Calculated properties

Task: estimate the r2SCAN result for orthorhombic La5Bi4Sb (No. 71).
Answer: density 7.504 g/cm³, mean distance to the nearest neighbour 3.310 Å, lattice constant a 4.695 Å, lattice constant b 6.637 Å, lattice constant c 23.46 Å and mean distance from the Bi site to its 6 nearest neighbours 3.324 Å

Task: estimate the r2SCAN result for AlPd6Te (P4/mmm) (on the lattice of ScPd6Te).
Answer: mean distance to the nearest neighbour 2.772 Å and mean distance from the Al site to its 12 nearest neighbours 2.778 Å

Task: estimate the PBEsol result for Ba2HgBi2 (Ibam).
Answer: density of states within about 0.2 eV of the Fermi level 0.170 states/eV per atom

Q: What does vdW-DF3-opt1 give for monoclinic SnSi4Ge4C (No. 8) (+2.25% biaxial strain in the (100) plane)?
A: The theoretical band gap is 0.00 eV.

Task: estimate the r²SCAN+rVV10 result for Cu4Cl2IBr (I-4).
Answer: mean electron effective mass 0.22 m_e

Task: estimate the HSE06 result for tetragonal Lu5Se4S (No. 139) (-2% biaxial strain in the (001) plane).
Answer: theoretical band gap 0.00 eV

Task: estimate the PET-OMat-S (machine-learned potential) result for monoclinic ZnYGaSe2Te2 (No. 5).
Answer: bulk modulus 30 GPa

Task: estimate the HSE06 result for trigonal Nb2Re2Se5Te3 (No. 156).
Answer: density of states within about 0.4 eV of the Fermi level 0.338 states/eV per atom and spin polarisation near the Fermi level 17.32 %

Task: estimate the mBEEF result for CdAsP (I212121).
Answer: volume 24.2 Å³/atom

Q: What does SevenNet-l3i5 (machine-learned potential) give for orthorhombic In3GaAl2Sb6 (No. 21)?
A: The shear modulus (Hill average) is 14.79 GPa, the Young's modulus (Hill average) is 39.23 GPa, the Poisson's ratio (Hill average) is 0.326, the Vickers hardness (empirical estimate) is 2.233 GPa, the longitudinal speed of sound in a polycrystal is 3.386 km/s and the transverse speed of sound in a polycrystal is 1.720 km/s.

Q: What does PBEsol give for monoclinic Zr4Te5S (No. 12) (+3% biaxial strain in the (010) plane)?
A: The density of states within about 0.2 eV of the Fermi level is 0.372 states/eV per atom, the energy relative to the unstrained cell is 16.71 meV/atom and the mean in-plane stress, positive in tension is 3.253 GPa.

Q: What does rev-vdW-DF2 give for monoclinic CH5NS2 (No. 7) (at 4 GPa)?
A: The theoretical smallest direct gap is 1.224 eV.

Q: What does SevenNet-l3i5 (machine-learned potential) give for trigonal W2VSe4Te2 (No. 156) (remark: doubtful: it includes the strain energy of another functional's geometry)?
A: The formation energy is -0.46 eV/atom.

Q: What does DSH give for CsLiZrF6 (P312)?
A: The theoretical smallest direct gap is 13.07 eV.

Task: estimate the r²SCAN+rVV10 result for monoclinic Ga7N2P2As3 (No. 8).
Answer: mean electron effective mass 0.09 m_e

Task: estimate the SevenNet-0 (machine-learned potential) result for orthorhombic La2NiCuGe4 (No. 38).
Answer: formation energy -0.74 eV/atom